Relaxed structures from a DFT study of C on O's site next to Ta on Hf's site in HfO2 (P21/c)

They can include metastable forms and reference structures, such as a clean host or a free molecule. Learned potentials proposed many of the starting structures, and made any amorphous part.

A periodic cell (CHf47O95Ta, charge +2, net moment 1 μB), relaxed in r2SCAN:
144
Lattice="-4.2421 10.3633 -5.2226 4.2421 10.3633 5.2226 11.0983 -5.1817 -5.2226" pbc="T T T"
Hf 7.707 7.62 -8.985
O 6.312 6.386 -7.915
O 6.643 3.904 -7.715
O 6.694 9.084 -7.719
O 8.48 1.712 -7.037
O 3.418 6.875 -7.038
Hf 5.039 2.757 -6.751
Hf -0.017 8.003 -6.737
Hf 5.098 7.998 -6.741
Ta 7.155 5.252 -6.352
Hf 7.302 0.211 -6.309
Hf 2.202 5.398 -6.316
Hf 2.189 10.582 -6.312
Hf 7.326 10.592 -6.314
C 8.421 6.859 -6.178
O 9.03 -0.858 -6.032
O 3.934 4.299 -6.015
O 8.893 4.299 -6.049
O -1.205 9.504 -6.002
O 3.916 9.488 -6.042
O 9.086 9.575 -6.048
O 10.839 -3.834 -5.331
O 10.856 1.332 -5.344
O 5.734 1.354 -5.325
O 5.773 6.445 -5.34
O 0.638 6.52 -5.338
O 10.922 6.51 -5.326
O 0.618 11.695 -5.322
O 5.734 11.708 -5.342
O 10.866 11.703 -5.335
O 6.266 3.887 -5.078
O 1.117 9.04 -5.106
O 6.213 9.029 -5.123
O 8.274 6.374 -4.823
O 8.057 0.89 -4.415
O 2.94 6.06 -4.413
O 2.939 11.242 -4.425
O 8.039 11.234 -4.416
O -2.21 11.235 -4.323
Hf 9.837 4.948 -4.153
Hf 9.749 15.31 -4.171
Hf 9.758 -0.198 -4.14
Hf 4.618 4.959 -4.102
Hf -0.461 10.166 -4.115
Hf 4.639 10.162 -4.142
Hf 9.766 10.167 -4.134
Hf 6.872 2.372 -3.675
Hf 11.998 2.361 -3.701
Hf 1.754 7.571 -3.703
Hf 6.834 7.629 -3.686
Hf 12.014 7.55 -3.695
Hf 1.767 12.75 -3.699
Hf 6.851 12.736 -3.714
Hf 12 12.713 -3.716
O 8.631 -1.743 -3.417
O 3.465 3.455 -3.397
O 8.542 3.581 -3.411
O -1.642 8.642 -3.415
O 3.485 8.644 -3.416
O 8.566 8.679 -3.414
O 3.485 13.837 -3.412
O 8.593 13.806 -3.429
O -1.662 13.753 -3.321
O 10.417 6.422 -2.751
O 5.303 1.251 -2.714
O 10.41 1.256 -2.731
O 5.303 6.45 -2.733
O 0.18 6.457 -2.725
O 0.182 11.644 -2.703
O 5.296 11.606 -2.723
O 10.412 11.62 -2.723
O 5.32 16.807 -2.723
O 5.807 -1.262 -2.496
O 0.682 3.937 -2.498
O 5.774 3.922 -2.488
O 10.909 3.923 -2.522
O 0.672 9.118 -2.495
O 5.813 9.084 -2.509
O 10.897 9.096 -2.498
O 0.716 14.324 -2.518
O 5.808 14.285 -2.501
O 7.69 6.776 -1.967
O 2.49 1.714 -1.78
O 7.63 1.721 -1.821
O 12.713 1.749 -1.801
O 2.502 6.897 -1.798
O 12.72 6.914 -1.8
O 2.509 12.094 -1.804
O 7.603 12.06 -1.815
O 2.516 17.268 -1.814
Hf -0.899 2.811 -1.539
Hf 4.211 2.796 -1.505
Hf 9.336 2.823 -1.525
Hf -0.911 7.976 -1.547
Hf 4.212 7.976 -1.515
Hf 9.339 7.984 -1.542
Hf 4.233 13.177 -1.519
Hf -0.798 13.218 -1.445
Hf 1.319 0.209 -1.069
Hf 1.328 5.403 -1.093
Hf 6.439 5.386 -1.092
Hf 11.549 5.401 -1.098
Hf 1.359 10.588 -1.101
Hf 6.427 10.566 -1.075
Hf 1.351 15.78 -1.095
O 3.02 4.28 -0.763
O 8.141 4.285 -0.781
O 13.277 4.322 -0.824
O 8.135 9.442 -0.793
O 3.053 9.488 -0.809
O 3.06 14.681 -0.807
O 4.857 6.492 -0.111
O 9.991 6.523 -0.125
O 4.867 11.69 -0.108
O 0.241 3.842 0.103
O 5.352 3.845 0.115
O 10.475 3.857 0.099
O 0.186 9.029 0.096
O 5.361 9.015 0.107
O 10.476 9.038 0.115
O 0.271 14.218 0.123
O 5.374 14.206 0.113
O 0.237 19.391 0.121
O 2.049 6.011 0.834
O 7.211 6.1 0.76
O 12.305 6.053 0.801
O 2.081 11.213 0.821
O 7.187 11.238 0.799
O 2.084 16.418 0.802
Hf 3.777 4.946 1.108
Hf 8.902 4.97 1.086
Hf 3.794 10.143 1.097
Hf 8.896 10.136 1.094
Hf 3.805 15.33 1.083
Hf 6.005 7.557 1.522
Hf 11.12 7.557 1.52
Hf 5.994 12.726 1.531
O 2.615 8.623 1.786
O 7.715 8.661 1.829
O 2.621 13.823 1.796
O 4.429 6.448 2.495
O 4.426 11.62 2.508
O 4.924 9.114 2.732
Hf 3.358 7.982 3.691

A periodic cell (CHf47O95Ta, charge -1), relaxed in r2SCAN:
144
Lattice="-4.2421 10.3633 -5.2226 4.2421 10.3633 5.2226 11.0983 -5.1817 -5.2226" pbc="T T T"
Hf 7.743 7.547 -8.937
O 6.15 6.549 -7.956
C 6.74 4.004 -7.697
O 6.674 9.132 -7.726
O 8.522 1.693 -7.026
O 8.47 6.835 -7.035
O 3.366 6.919 -7.01
Hf 5.146 2.86 -6.765
Hf -0.015 7.989 -6.749
Hf 5.101 7.994 -6.75
Ta 7.274 5.351 -6.382
Hf 7.311 0.225 -6.315
Hf 2.202 5.396 -6.304
Hf 2.198 10.584 -6.309
Hf 7.313 10.584 -6.314
O -1.178 9.512 -6.054
O 9.032 -0.876 -6.028
O 3.896 4.302 -6.001
O 9.006 4.354 -6.041
O 3.919 9.515 -6.034
O 9.017 9.47 -6.031
O 5.759 6.47 -5.384
O 10.868 -3.846 -5.34
O 10.856 1.339 -5.337
O 5.758 1.357 -5.325
O 0.623 6.518 -5.333
O 10.847 6.514 -5.331
O 0.629 11.703 -5.332
O 5.739 11.69 -5.339
O 10.831 11.696 -5.337
O 6.253 3.893 -5.062
O 1.123 9.029 -5.111
O 6.224 9.005 -5.114
O 8.057 0.874 -4.411
O 8.041 6.029 -4.39
O 2.936 6.058 -4.407
O -2.158 11.238 -4.435
O 2.93 11.226 -4.401
O 8.051 11.217 -4.419
Hf 9.773 -0.214 -4.133
Hf 4.655 4.962 -4.13
Hf 9.758 4.975 -4.128
Hf -0.456 10.142 -4.141
Hf 4.66 10.147 -4.136
Hf 9.78 10.143 -4.129
Hf 9.819 15.32 -4.102
Hf 6.877 2.379 -3.697
Hf 11.981 2.38 -3.702
Hf 6.891 7.541 -3.712
Hf 11.987 7.549 -3.693
Hf 1.757 7.558 -3.697
Hf 1.757 12.737 -3.692
Hf 6.888 12.732 -3.69
Hf 11.952 12.788 -3.682
O -1.584 8.601 -3.453
O 8.586 -1.702 -3.412
O 8.607 3.449 -3.423
O 3.479 3.463 -3.409
O 3.485 8.637 -3.425
O 8.603 8.629 -3.42
O -1.638 13.814 -3.406
O 3.478 13.817 -3.425
O 8.55 13.846 -3.431
O 5.301 1.262 -2.722
O 10.41 1.268 -2.727
O 0.195 6.439 -2.719
O 5.307 6.446 -2.739
O 10.417 6.434 -2.717
O 0.183 11.613 -2.721
O 5.283 11.622 -2.725
O 10.411 11.577 -2.716
O 5.301 16.803 -2.723
O 5.791 -1.246 -2.497
O 0.681 3.927 -2.494
O 5.787 3.927 -2.48
O 10.914 3.926 -2.493
O 0.692 9.109 -2.494
O 5.801 9.115 -2.506
O 10.919 9.088 -2.493
O 0.667 14.282 -2.485
O 5.784 14.292 -2.495
O 2.501 1.731 -1.808
O 7.611 1.735 -1.794
O 12.729 1.716 -1.809
O 2.508 6.906 -1.798
O 7.607 6.916 -1.789
O 12.735 6.898 -1.798
O 2.492 12.094 -1.791
O 7.615 12.075 -1.824
O 2.497 17.281 -1.798
Hf -0.888 2.807 -1.522
Hf 4.22 2.808 -1.516
Hf 9.342 2.81 -1.52
Hf -0.905 7.993 -1.533
Hf 4.233 7.994 -1.53
Hf 9.342 7.987 -1.517
Hf -0.903 13.158 -1.518
Hf 4.224 13.171 -1.523
Hf 1.328 0.212 -1.101
Hf 1.325 5.403 -1.087
Hf 6.44 5.4 -1.086
Hf 11.57 5.391 -1.065
Hf 1.322 10.578 -1.086
Hf 6.454 10.594 -1.102
Hf 1.325 15.769 -1.072
O 3.043 4.313 -0.799
O 8.158 4.32 -0.814
O 13.271 4.297 -0.806
O 3.049 9.499 -0.819
O 8.171 9.504 -0.813
O 3.049 14.683 -0.821
O 4.865 6.514 -0.117
O 9.974 6.517 -0.108
O 4.869 11.698 -0.115
O 0.268 19.385 0.039
O 0.248 3.848 0.113
O 5.355 3.85 0.127
O 10.46 3.844 0.113
O 0.223 9.031 0.107
O 5.361 9.023 0.1
O 10.475 9.031 0.115
O 0.24 14.2 0.113
O 5.353 14.21 0.115
O 2.062 6.046 0.815
O 7.175 6.04 0.817
O 12.287 6.055 0.825
O 2.061 11.218 0.813
O 7.181 11.233 0.808
O 2.053 16.379 0.813
Hf 3.782 4.961 1.099
Hf 8.903 4.963 1.091
Hf 3.793 10.144 1.078
Hf 8.907 10.155 1.084
Hf 3.771 15.336 1.087
Hf 6.005 7.557 1.518
Hf 11.123 7.552 1.526
Hf 6.003 12.742 1.521
O 2.61 8.637 1.79
O 7.732 8.635 1.788
O 2.619 13.803 1.797
O 4.435 6.436 2.495
O 4.433 11.617 2.492
O 4.929 9.109 2.692
Hf 3.354 7.993 3.692

A periodic cell (CHf47O95Ta, charge -2, net moment 1 μB), relaxed in r2SCAN:
144
Lattice="-4.2421 10.3633 -5.2226 4.2421 10.3633 5.2226 11.0983 -5.1817 -5.2226" pbc="T T T"
Hf 7.753 7.541 -8.929
O 6.139 6.549 -7.963
C 6.749 3.98 -7.712
O 6.679 9.133 -7.724
O 8.491 6.868 -7.052
O 8.542 1.656 -7.036
O 3.364 6.921 -7.005
Hf 5.164 2.875 -6.775
Hf -0.013 7.989 -6.75
Hf 5.114 7.989 -6.739
Ta 7.246 5.383 -6.35
Hf 7.315 0.224 -6.319
Hf 2.206 5.396 -6.298
Hf 2.2 10.583 -6.309
Hf 7.314 10.587 -6.313
O -1.17 9.514 -6.059
O 9.029 -0.894 -6.016
O 3.893 4.306 -5.997
O 9.026 4.335 -6.029
O 3.922 9.514 -6.03
O 9.024 9.489 -6.038
O 10.878 -3.845 -5.344
O 5.763 1.346 -5.327
O 10.859 1.342 -5.333
O 0.617 6.52 -5.335
O 5.679 6.51 -5.313
O 10.845 6.517 -5.328
O 0.633 11.704 -5.336
O 5.736 11.694 -5.337
O 10.82 11.698 -5.338
O 1.127 9.028 -5.11
O 6.234 9.027 -5.112
O 6.242 3.874 -5.049
O 8.063 0.875 -4.413
O 2.916 6.041 -4.392
O 8.018 6.016 -4.402
O -2.152 11.233 -4.441
O 2.93 11.224 -4.398
O 8.051 11.222 -4.416
Hf 9.775 -0.219 -4.13
Hf 4.661 4.964 -4.131
Hf 9.753 4.965 -4.144
Hf -0.454 10.138 -4.138
Hf 4.66 10.148 -4.136
Hf 9.781 10.145 -4.13
Hf 9.836 15.312 -4.085
Hf 6.872 2.375 -3.701
Hf 11.981 2.38 -3.701
Hf 6.876 7.542 -3.715
Hf 11.983 7.548 -3.695
Hf 1.754 7.555 -3.693
Hf 1.755 12.74 -3.692
Hf 6.889 12.735 -3.682
Hf 11.938 12.811 -3.67
O -1.575 8.599 -3.454
O 8.584 -1.698 -3.404
O 3.477 3.457 -3.407
O 8.597 3.454 -3.411
O 3.489 8.631 -3.425
O 8.605 8.622 -3.43
O -1.627 13.817 -3.425
O 3.48 13.816 -3.427
O 8.521 13.866 -3.418
O 5.299 1.262 -2.723
O 10.409 1.268 -2.725
O 0.205 6.428 -2.72
O 5.302 6.443 -2.712
O 10.415 6.431 -2.721
O 0.194 11.612 -2.728
O 5.278 11.62 -2.723
O 10.405 11.567 -2.712
O 5.301 16.805 -2.724
O 5.791 -1.244 -2.496
O 0.681 3.92 -2.488
O 5.786 3.926 -2.474
O 10.912 3.923 -2.493
O 0.701 9.108 -2.493
O 5.803 9.114 -2.508
O 10.921 9.082 -2.492
O 0.675 14.287 -2.49
O 5.777 14.295 -2.49
O 2.501 1.734 -1.807
O 7.611 1.731 -1.791
O 12.727 1.724 -1.808
O 2.506 6.914 -1.787
O 7.61 6.91 -1.796
O 12.737 6.89 -1.802
O 2.492 12.097 -1.79
O 7.611 12.073 -1.821
O 2.498 17.283 -1.799
Hf -0.886 2.803 -1.518
Hf 4.218 2.811 -1.516
Hf 9.339 2.812 -1.519
Hf -0.916 8.004 -1.528
Hf 4.232 7.994 -1.528
Hf 9.343 7.982 -1.522
Hf -0.915 13.156 -1.529
Hf 4.222 13.172 -1.521
Hf 1.329 0.209 -1.104
Hf 1.322 5.404 -1.086
Hf 6.437 5.401 -1.084
Hf 11.573 5.389 -1.061
Hf 1.316 10.58 -1.087
Hf 6.456 10.596 -1.103
Hf 1.322 15.773 -1.065
O 3.049 4.324 -0.805
O 8.155 4.319 -0.81
O 13.27 4.29 -0.8
O 3.053 9.508 -0.824
O 8.171 9.499 -0.818
O 3.047 14.683 -0.825
O 4.866 6.518 -0.108
O 9.97 6.513 -0.113
O 4.871 11.697 -0.116
O 0.283 19.39 0.016
O 10.456 3.844 0.113
O 0.252 3.852 0.115
O 5.357 3.853 0.126
O 0.247 9.034 0.115
O 5.363 9.022 0.097
O 10.475 9.023 0.115
O 0.241 14.203 0.117
O 5.347 14.208 0.118
O 2.064 6.047 0.818
O 7.176 6.041 0.817
O 12.28 6.054 0.826
O 2.065 11.223 0.81
O 7.18 11.228 0.81
O 2.053 16.373 0.808
Hf 3.788 4.966 1.099
Hf 8.905 4.964 1.092
Hf 3.794 10.145 1.073
Hf 8.913 10.154 1.079
Hf 3.763 15.339 1.089
Hf 11.13 7.548 1.529
Hf 6.007 7.559 1.519
Hf 6.005 12.743 1.522
O 2.613 8.64 1.788
O 7.736 8.633 1.784
O 2.618 13.801 1.801
O 4.436 6.44 2.497
O 4.434 11.614 2.49
O 4.934 9.11 2.682
Hf 3.357 7.996 3.693
